Simulation summary

Task: estimate the HSE06 on r2SCAN geometries result for a Zn atom (bonded to 4 O; to 5 O without the defect; 2.87 Å from the defect) at interstitial H (charge -1; as H on metal; nearest metals Zn at 1.7 Å, Zn at 1.7 Å, Zn at 2.9 Å, Ga at 3.0 Å and Zn at 3.3 Å) in amorphous 1:3:6 indium-gallium-zinc oxide (remark: such values missed their lab check; a learned potential made the glass; usually not the lowest form at this charge; includes a lasting rearrangement of the glass; the sign means little, as η is near 1).
Answer: ⁶⁷Zn NMR quadrupolar coupling parameter C_Q -23.1 MHz

Task: estimate the DFT-PBEsol result for V_Al–V_Zr complex in zirconium trialuminide [Pm-3m] (remark: the same calculation in r2SCAN missed its lab check on diffusion in compounds; a lower path may exist).
Answer: migration barrier 2.31 eV, diffusion activation energy Q, E_f + E_m, stoichiometric composition at 300 °C 3.81 eV and migration energy referenced to the lowest-energy metastable state on the migration path 2.20 eV

Task: estimate the r2SCAN + Boltzmann transport result for fcc Al(111) under a monolayer of hexagonal BN (111 Å² surface cell) (remark: this method missed its lab check).
Answer: surface diffuseness 1 − p (0 = fully specular) 0.477 and dρ/d(1/t) per surface in the thick-film limit 4.52 μΩ cm nm

Task: estimate the DFT-PBEsol result for the Ag solute atom at the (111) surface of copper [Fm-3m] (unreconstructed, with the A step (close-packed, with a square microfacet), on the vicinal (557) surface with terraces 12.4 Å wide, one Ag per 7.6 Å of step, with Ag in place of a top-layer Cu atom in the terrace's middle).
Answer: perpendicular distance d_⊥ above the bulk-terminated terrace 0.23 angstrom and d_min(Ag-Cu) 2.58 angstrom

Task: estimate the transition-state theory on rev-vdW-DF2//r2SCAN+rVV10 result for the reaction [C5H7O2]* + Hf(MeCp)2Me(OMe) → Me* + [C5H7O2]Hf(MeCp)2(OMe) (Hf(MeCp)2Me(OMe) = methoxo(methyl)bis(methylcyclopentadienyl)hafnium) at a full inhibitor layer of acetylacetone (enol) (bound by Hacac + NH2* → C5H7O2* + NH3; 3.4 per nm²), less one molecule per cell, on a-Si3N4 surface bearing 4.3 NH2 groups and 4.3 NH groups per nm² (1.16 nm² cell, gas at 10 Pa) (remark: not checked against measurements; a higher saddle may lie on the way; an unconfirmed saddle; its edge-sharing tetrahedra may be unusually reactive; one patch of a glass that a learned potential made; the slab has a lower form; with estimated vibrations).
Answer: log10 of the forward rate constant from the adsorbed state (s⁻¹) at 250 °C -22.9

Task: estimate the harmonic transition-state theory on optB88-vdW//rev-vdW-DF2 result for the reaction Ru(CH3C(CH)C(CH2)CH3)* → Ru* + CH3C(CH)C(CH2)CH3* on Ru/Si-terminated CsCl-type RuSi(110) (remark: the same calculation in rev-vdW-DF2 missed its lab check on barriers; a much lower path may exist; an earlier saddle may be higher; only an estimate, as no saddle converged).
Answer: log₁₀ of the forward rate constant k_f (s⁻¹) at 200 °C -4.5, log₁₀ of the forward rate constant k_f (s⁻¹) at 300 °C -1.6, log₁₀ of the forward rate constant k_f (s⁻¹) at 400 °C 0.5 and common logarithm of the rate constant of the back reaction in s⁻¹ per site, at 300 °C and unit coverages 7.6

Q: What does rev-vdW-DF2 give for layer of O adatoms on the (110) surface of NiAl with mixed Al-Ni termination (0.94 nm² cell) (remark: the surface itself rearranges)?
A: The work function at a coverage of 10.7 per nm² is 5.43 eV, the Δq_Bader per adsorbate (mean, negative for electron gain) at 10.7 nm⁻² is -1.55 e, the work function at a coverage of 12.8 per nm² is 5.09 eV, the Δq_Bader per adsorbate (mean, negative for electron gain) at 12.8 nm⁻² is -1.54 e, the work function at a coverage of 13.8 per nm² is 4.99 eV and the Δq_Bader per adsorbate (mean, negative for electron gain) at 13.8 nm⁻² is -1.55 e.

Task: estimate the RPBE//r2SCAN+rVV10 result for the reaction SiMe2(nBu)(NMe2) → C8H20NSi* + H* (by C-H scission; SiMe2(nBu)(NMe2) = butyl(dimethylamino)dimethylsilane) on pristine Mo(110) (1.12 nm² cell) (remark: r2SCAN+rVV10 missed its lab check on barriers; crowded by its periodic images).
Answer: E_TS − E_IS, with the adsorbed state as initial state (IS) 0.61 eV and E_TS − E(separated reactants) 1.34 eV

Q: What does HSE06 (partly with r2SCAN force constants) + T-matrix and Boltzmann transport give for a Ti-on-Sn substitution in tetragonal rutile tin dioxide (neutral, 1e20 defects/cm³, averaged over directions) (remark: the same calculation in r2SCAN missed its lab check)?
A: The phonon thermal conductivity at 300 K with the defect's mass mismatch but unchanged force constants is 42.7 W/mK and the LTC at 300 K with the defect modelled solely by changes in interatomic force constants is 42.5 W/mK.

Task: estimate the HSE06 + Boltzmann transport with a constant mean free path result for Sc2Pd [Fd-3m] (r2SCAN structure) (remark: the same calculation in r2SCAN missed its lab check; it has a gap, or nearly one, in some functional, so may be no metal).
Answer: effective carrier density derived from the magnitude of the averaged Hall coefficient at 295 K 3.91 ×10²² cm⁻³ and 295 K Hall mobility per nm of MFP 0.546 cm²/Vs

Q: What does RPBE//rev-vdW-DF2 give for the CCHCH2CHCCCH2CO/Ir(111) adsorption system (remark: the same calculation in rev-vdW-DF2 missed its lab check)?
A: The formation energy relative to CH4(g), H2O(g) and H2(g) is 10.16 eV.

Q: What does HSE06 ΔSCF on r2SCAN+rVV10 geometries give for a C atom (in C3H9Si; bonded to 3 H and Si; one of 3 alike) of the adsorbed product of the step O-H* + SiMe3(NMe2) → O-SiMe3* + HNMe2 on hydroxylated (111) surface of bixbyite-type In2O3 with a bridging OH coverage of 3.4 nm⁻² (coverage 0.56 per nm²) (remark: not checked against measurements; the product may have lower forms)?
A: The C 1s core-level shift (CLS) from the C site with 3 H and one Si as nearest neighbors in an isolated DMATMS molecule is -1.18 eV.